BeZnS2 (P-4m2) by SCAN -> average volume per atom 16.8 Å³/atom